Calculated properties

[r2SCAN] W-Mo-Rh compound W15Mo16Rh (space group F-43m): magnetic moment = 0.00 μB per atom
[r2SCAN] Pd-Tl compound Pd3Tl (space group Pm-3m): magnetic moment = 0.00 μB per atom
[r²SCAN+U] Mn24SnSi7O32F16 (space group Cm): magnetic moment = 0.00 μB per atom
[r²SCAN+rVV10] titanium telluride Ti3Te2 (space group I4/mmm): magnetic moment = 0.00 μB per atom
[HSE06+D3] chalcopyrite MgGeP2: magnetic moment = 0.00 μB per atom
[HSE06] zinc titanium oxide Zn2TiO4 (space group C2/m): magnetic moment = 0.00 μB per atom
[r2SCAN] zinc aluminum oxide Zn2Al2O5 (space group R3m): magnetic moment = 0.00 μB per atom
[r2SCAN] CsCl-type RhIn (space group Pm-3m): magnetic moment = 0.00 μB per atom
[HSE06] Ba15PbHf4Ti12O48 (space group Cm): magnetic moment = 0.00 μB per atom
[r2SCAN] sodium tin selenide Na2SnSe3 (space group P2_1/c): magnetic moment = 0.00 μB per atom
[r²SCAN+rVV10] antiperovskite Mn3ZnN (space group Pm-3m) (remark: the magnetic order is undecided): magnetic moment = 0.00 μB per atom
[r²SCAN+rVV10] Rb2TiTe2Se (space group Cmc21): magnetic moment = 0.00 μB per atom
[r²SCAN+rVV10] Hf4SiC2 (space group Cmcm): magnetic moment = 0.00 μB per atom
[r2SCAN] Ag2SeO4 (space group Fddd): magnetic moment = 0.00 μB per atom
[r2SCAN] Y-Ag-Ga compound Y4Ag3Ga (space group R-3m): magnetic moment = 0.00 μB per atom
[r²SCAN+rVV10] Ag2CdSnTeSe3 (space group Cm): magnetic moment = 0.00 μB per atom
[r²SCAN+rVV10] ordered CdSe0.25S0.75 (space group Pmn2_1): magnetic moment = 0.00 μB per atom
[r2SCAN] Mn2Pt5Al (space group Cmmm): magnetic moment = 1.15 μB per atom
[r²SCAN+rVV10] Ho3CBi (space group Pm-3m) (remark: 4f moments left out): magnetic moment = 0.00 μB per atom
[HSE06] Sr6P3N (space group R-3): magnetic moment = 0.00 μB per atom
[r2SCAN] KSr2ScSi2O8 (space group P-3m1): magnetic moment = 0.00 μB per atom
[r2SCAN] La3Pd3Zn8 (space group Immm): magnetic moment = 0.00 μB per atom
[r²SCAN+rVV10] ErAgTe2 (space group P-421m) (remark: 4f moments left out): magnetic moment = 0.00 μB per atom
[r2SCAN] Sm-Rh-Zn compound Sm2Rh3Zn (space group R-3m) (remark: 4f moments left out): magnetic moment = 0.00 μB per atom